Simulation summary

compound  symmetry  system  functional  result  expt.
trigonal bismuth tellurium iodide (BiTeI)  P3m1  -  r2SCAN+rVV10 with independent particles and r2SCAN+rVV10's gap, at long wavelengths  independent-particle birefringence Δn in the long-wavelength limit 0.239; independent-particle refractive index in the long-wavelength limit 3.45  -
cubic cadmium peroxide  Pa-3  -  r2SCAN+rVV10  DOS effective mass of electrons m_de 9.55 mₑ; minimum directional electron effective mass 2.41 mₑ; electron effective mass in the heaviest direction 2.41 mₑ; splitting between the lowest and next conduction bands at the conduction band minimum 1.63 eV; hole density-of-states effective mass 2.53 mₑ; effective hole mass m_h* along the direction of smallest mass 1.21 mₑ  -
Ca3Mg3CuTl2  P-62m  -  PBEsol, at 300 K with vibrations  PBEsol volume at room temperature including vibrational effects 25.62 Å^3/atom  -
defect chalcopyrite cadmium indium selenide  I-4  -  r2SCAN+rVV10  computed Kane energy E_P of the lowest direct interband transition 6.52 eV; computed absorption onset relative to the band gap 0.06 eV  -
trigonal RaAcIrPt  P3m1  -  PBEsol  net spin moment 0.0 μB/atom  -
tetragonal Ba2CdSi2O7  P-42_1m  -  r2SCAN  atomic volume 16 Å^3/atom  -
SrSnSiS4  Ama2  -  DD-RSH-CAM with spin-orbit coupling  computed minimum direct energy gap less the fundamental gap with the dielectric-dependent range-separated hybrid DD-RSH-CAM 0.16 eV  -
orthorhombic NaOH·2H2O  Pmm2  -  r2SCAN+rVV10  ρ_calc 1.83 g/cc; cohesive energy per atom 3.52 eV atom⁻¹  -
cubic PdBi2  Fm-3m  -  r2SCAN+rVV10  ρ_calc 11.22 g/cc; signed distance to the hull of all other phases (positive above) -18 meV atom⁻¹; cohesive energy per atom 3.40 eV atom⁻¹; total density of states (TDOS) at E_F 0.34 per eV per atom  PdBi2 (froodite, C2/m): density = 11.5 g/cm³ (synthetic, measured)
cubic CaGe2S5  Fd-3m  -  r2SCAN+rVV10 with independent particles and HSE06's gap, at 589 nm  birefringence at 589 nm (if below the direct band gap) 0.000  -
cubic potassium calcium trifluoride  -  -  r2SCAN  E_f -3.7 eV atom⁻¹  -
NiCuAl2Si2  R3m  -  r2SCAN  atomic volume 14 Å^3/atom  -
SnGeO3  R-3  -  rev-vdW-DF2  atomic volume 15 Å^3/atom  -
tetragonal ordered In0.5Al0.5F2  P4/mmm  -  r2SCAN+rVV10  computed band gap 3.5 eV  -
CuBe  Pm-3m  -  anisotropic Eliashberg theory in PBEsol  superconducting transition temperature from anisotropic Eliashberg theory 0.0 K  -
tetragonal NH4Na2I3  I-42m  -  r2SCAN, of the electrons alone, at long wavelengths  birefringence magnitude 0.018; refractive index 1.748  -
KNaAs2H4  I4/mcm  -  r2SCAN  high-frequency dielectric constant ε_∞ (r2SCAN) 3.80  -
HfBe2  P6/mmm  -  r2SCAN+rVV10  net spin moment 0.0 μB/atom  -
hexagonal RbCl5  P6_3/mmc  -  r2SCAN+rVV10  atomic volume 30 Å^3/atom  -
PbBi2Se4  R-3m  -  HSE06  computed band gap 0.9 eV  band gap = 0.32 eV
rhombohedral Rb2Au3Bi  R3m  -  PBE  atomic volume 35 Å^3/atom  -
CaF2-type PtGa2  -  wavelength: 633, thickness: 10  PBEsol  plasma energy (minimum over polarisation directions) 8.26 eV; median-to-maximum ratio of the plasma frequencies along the three principal axes 1; R at 633 nm 80 %; plasmonic quality factor −ε_1/ε_2 at 633 nm 2.01; CIE L* 85; a* 3  -
hexagonal zinc thioindate  P3m1  -  r2SCAN+rVV10, averaged at 300 K  average hole effective mass 0.81 mₑ  -
rhombohedral Li3Al2  R-3m  -  phonons alone in r2SCAN, at 300 K  r2SCAN electron mean free path at room temperature 16.6 nm  -